Within DFT (PBEsol), the neutral oxygen vacancy ($\mathrm{V_{O}}$) (next to 2 Ti) in tetragonal barium titanate (cell size N$_{atoms}$ = 30) is found to have an average outward breathing displacement of the defect's nearest neighbours of 0.097 Å and a max. displacement of host atoms of 0.141 Å.
The neutral tellurium vacancy ($\mathrm{V_{Te}}$) in trigonal ordered GaTe$_{0.5}$Se$_{0.5}$ (P$\bar{3}$m1, trigonal) (cell size N$_{atoms}$ = 32) was studied in PBE+D3(BJ), where its average outward breathing displacement of the defect's nearest neighbours equals -0.295 Å and its max. displacement of host atoms equals 0.311 Å.
Within rVV10, a neutral selenium antisite on the palladium site ($\mathrm{Se_{Pd}}$) in orthorhombic palladium diselenide (cell size N$_{atoms}$ = 24) is found to have an average outward breathing displacement of the defect's nearest neighbours of 0.149 Å and a max. displacement of host atoms of 0.155 Å.
A neutral La vacancy in La2O2Se (C2/m) (under +1% of biaxial strain in the (10-10) plane, 30-atom cell) was studied in DFT (PBEsol), where its average outward breathing displacement of the defect's nearest neighbours equals 0.347 Å and its max. displacement of host atoms equals 0.408 Å.
The neutral germanium vacancy ($\mathrm{V_{Ge}}$) (site 6 of 8) in trigonal Ge$_2$Si (P3m1, trigonal) (cell size N$_{atoms}$ = 36) was studied in r2SCAN meta-GGA, where its average outward breathing displacement of the defect's nearest neighbours equals -0.351 Å and its max. displacement of host atoms equals 0.399 Å.
Within r2SCAN meta-GGA, a neutral Si-on-Cr antisite in LiCrSi2O6 (C2/c) (40-atom cell) is found to have an average outward breathing displacement of the defect's nearest neighbours of -0.187 Å and a max. displacement of host atoms of 0.261 Å.
The neutral tin vacancy ($\mathrm{V_{Sn}}$) (site 3 of 4) in trigonal Ge$_7$SiSn$_4$ (P3m1, trigonal) (cell size N$_{atoms}$ = 36) was studied in r2SCAN meta-GGA, where its average outward breathing displacement of the defect's nearest neighbours equals -0.517 Å and its max. displacement of host atoms equals 0.528 Å.
Within DFT (PBE), the neutral titanium vacancy ($\mathrm{V_{Ti}}$) in tetragonal Al$_6$TiW (P4/mmm, tetragonal) (cell size N$_{atoms}$ = 32) is found to have an average outward breathing displacement of the defect's nearest neighbours of -0.021 Å and a max. displacement of host atoms of 0.125 Å.
A neutral W vacancy in W2MoCrN4 (P-3m1) (32-atom cell) was studied in r2SCAN meta-GGA (remark: doubtful), where its average outward breathing displacement of the defect's nearest neighbours equals 0.059 Å and its max. displacement of host atoms equals 0.362 Å.
Within DFT (PBEsol), the neutral oxygen vacancy ($\mathrm{V_{O}}$) (site 5 of 6) in monoclinic ordered Ga$_{1.5}$Al$_{0.5}$O$_3$ (Cm, monoclinic) (cell size N$_{atoms}$ = 30) is found to have an average outward breathing displacement of the defect's nearest neighbours of -0.035 Å and a max. displacement of host atoms of 0.404 Å.
The neutral zirconium vacancy ($\mathrm{Vac_{Zr}}$) in cubic VZr (Pm$\bar{3}$m, cubic) (cell size N$_{atoms}$ = 32) was studied in DFT (PBEsol), where its average outward breathing displacement of the defect's nearest neighbours equals 0.043 Å and its max. displacement of host atoms equals 0.045 Å.
Within DFT (PBEsol), neutral antisite Al on the Bi sublattice (site 2 of 2) in AlBi₂ScO₆ (R3, #146) (30-atom host supercell) is found to have an average outward breathing displacement of the defect's nearest neighbours of -0.291 Å and a max. displacement of host atoms of 0.481 Å.
The neutral carbon vacancy ($\mathrm{V_{C}}$) in rhombohedral C$_2$TaZr (R$\bar{3}$m, rhombohedral) (cell size N$_{atoms}$ = 28) was studied in DFT (PBEsol), where its average outward breathing displacement of the defect's nearest neighbours equals 0.084 Å and its max. displacement of host atoms equals 0.105 Å.
A neutral S-on-Se antisite (site 2 of 2) in Cd2SSe (R3m) (32-atom cell) was studied in r2SCAN meta-GGA, where its average outward breathing displacement of the defect's nearest neighbours equals -0.078 Å and its max. displacement of host atoms equals 0.091 Å.
A neutral Ga-on-P antisite (site 3 of 5) in Ga6P5As (P3m1) (36-atom cell) was studied in DFT (PBEsol), where its average outward breathing displacement of the defect's nearest neighbours equals 0.057 Å and its max. displacement of host atoms equals 0.088 Å.
Within DFT (PBE), a neutral zirconium antisite on the hafnium site ($\mathrm{Zr_{Hf}}$) in hexagonal ordered Hf$_{0.5}$Zr$_{0.5}$N (P$\bar{6}$m2, hexagonal) (cell size N$_{atoms}$ = 36) is found to have an average outward breathing displacement of the defect's nearest neighbours of 0.020 Å and a max. displacement of host atoms of 0.021 Å.